Simulation summary

HgBi2 [P-3m1], (11-20) surface, 9.0 Å film
functional: HSE06 hybrid DFT
computed direct gap Eg,dir: 0.953 eV

PbCd5S3Te3 [Cm], neutral Te vacancy (V_Te) (next to 2 Cd and 2 Pb), 36-atom cell, from the pure elements
functional: PET-OMAD-S+D3(BJ) (machine-learned potential)
E_form: 0.59 eV

TaW3Mo4(010) surface [Immm], 4.5 Å film
functional: EAM (force field)
surface energy: 2.31 J/m²

Cu2HfS2Se(001) surface [C2/m], 13.3 Å film
functional: HSE12
computed direct gap Eg,dir: 1.908 eV